Computed values

compound  space group  system  method  remark  result
Rh(NH2)2F4 + NH3 → Rh(NH2)3F3 + HF (gas-phase protonolysis)  -  -  PBE0-D3(BJ)//ωB97X-D3(BJ)  the same calculation in ωB97M-V missed its lab check on transition metals' reaction enthalpies; spin-contaminated  enthalpy of reaction at 298 K -27.0 kJ mol⁻¹
amorphous SiO2 (4.1 OH/nm²)  -  etch step (*O)2Si(OH)2 + HF(g) + HF(g) → (*O)SiF(OH)2 + *OH + HF(g) (HF breaking the Si-O back bond, with a second HF as the proton's relay), at a site where one Si atom starts bonded to O at 1.60, O at 1.63, O at 1.64, O at 1.64 Å, 1.45 nm² cell  transition-state theory on r2SCAN+rVV10  this method missed its lab check on barriers; a higher saddle may lie on the way; one patch of a glass that a learned potential made; one site of one small amorphous model; the surface is metastable, as it has a lower form  log10 of the rate constant (s⁻¹) from the adsorbed state at 25 °C -10.5; log10 of the rate constant (s⁻¹) from the adsorbed state at 250 °C -1.1; log10 of the rate constant (s⁻¹) from the adsorbed state at 600 °C 3.8
the gas-phase abstraction Ta(CH3)3Cl2 + Br → Ta(CH2)(CH3)2Cl2 + HBr  -  -  ωB97M-V//ωB97X-D3(BJ)  this method missed its lab check on activation energies; the saddle lies below the separated products  enthalpic barrier at 298 K from infinitely separated reactants along the doublet reaction path 41.9 kJ mol⁻¹
rutile SnO2  P42/mnm  S on O's site, charge +1, spin 1/2, about C2v symmetry, nucleus: O with 3 Sn at 2.06 to 2.08 Å, 2.98 Å from the atom with the most spin, mean of 4 alike  DD-PBE0 on HSE06 geometries  this charge is never the stable one  isotropic hyperfine parameter a for ¹⁷O -5.88 MHz; ¹⁷O dipolar hyperfine coupling T (A∥ = a_iso + 2T) -5.30 MHz; ¹⁷O nuclear quadrupole coupling e²Qq/h 6.32 MHz; Voronoi spin population of the atom 0.031 electrons
H-terminated Si0.5Ge0.5(100)-(2×1) with one H per dimer atom  -  etch step (*Ge)(*Si)(*SiH)GeF + HF(g) + H2O(g) → (*Si)(*SiH)GeF2 + *GeH + H2O(g) (HF breaking the Ge-Ge back bond, with H2O as the proton's relay), at the Ge that starts bonded to F at 1.77, Si at 2.40, Si at 2.47 and Ge at 2.44 Å, whose 2.44 Å bond breaks, 1.22 nm² cell  r2SCAN+rVV10  its k-points omit Γ, so the gap may be too wide; one random arrangement of the alloy  vacuum-referenced highest occupied eigenvalue of the slab prior to the step -5.37 eV; position of the slab's lowest empty level prior to reaction, with the vacuum level set to zero -3.73 eV; vacuum-referenced energy of the slab's highest occupied state after reaction and desorption of any volatile product -5.63 eV; E_LUMO − E_vac of the slab (after the step, any gaseous product desorbed) -3.87 eV
breakup of surface-bound Ru(CH2CHCHCH2)(CO)3 into adsorbed Ru(CO)3 and CH2CHCHCH2 fragments on the (0001) face of ruthenium already carrying 7.5 NH per square nanometer  -  1.59 nm² cell  harmonic transition-state theory on optB88-vdW//rev-vdW-DF2  the same calculation in rev-vdW-DF2 missed its lab check on clean surfaces' barriers; a ligand is bound by another atom than usual; the layer has a lower arrangement that the search missed; no saddle, and the path may rise further; may be too fast, as any rise to the separated fragments isn't counted  log10 of the rate constant of the forward reaction in s⁻¹ at 200 °C 4.8; log10 of the rate constant of the forward reaction in s⁻¹ at 300 °C 6.7; log10 of the rate constant of the forward reaction in s⁻¹ at 400 °C 8.0
individual manganese atom adsorbed on the (111) surface of copper under an equibiaxial compressive strain of 3%  -  -  transition-state theory on PBEsol with r2SCAN+rVV10's prefactor  not checked against measurements; only a scale, as the barrier is under 3 kT  site-to-site jump frequency per path along the easiest direction at 25 °C 6.8e+11 s⁻¹; site-to-site jump frequency per path along the easiest direction at 100 °C 8e+11 s⁻¹; site-to-site jump frequency per path along the easiest direction at 250 °C 9.6e+11 s⁻¹; site-to-site jump frequency per path along the easiest direction at 400 °C 1.1e+12 s⁻¹
an O vacancy with added H and OH near the interface of GeO2 on Ge(001)  -  0.4 Å into the amorphous GeO2 from interface 1  HISS  one site in one model; shallow levels aren't counted; a lower structure may be missing  stable charge state at the Ge VBM 2 e; equilibrium charge state at E_F = E_C in Ge 0.00 e